First-principles data

Task: estimate the HSE06 result for FeAl3Si2 in Pbcn.
Answer: density of states within about 0.4 eV of the Fermi level 0.211 states/eV per atom

Task: estimate the PBEsol result for the (100) BaSe2S surface in P-421m (7.1 Å thick).
Answer: electron affinity 3.90 eV

Q: What does HSE06 give for the (10-10) BaMn3As3 surface in P63/m (15.0 Å thick) (remark: doubtful: the result may owe much to the strain of another method's geometry)?
A: The magnetic moment is 1.50 μB/atom.

Q: What does LDA give for the (10-10) surface of Ni2Cu3Al3 in P-62m (16.8 Å film) (remark: doubtful: the k-mesh, or the interpolation on it, may be too coarse)?
A: The density of states within about 0.2 eV of the Fermi level is 0.418 states/eV per atom.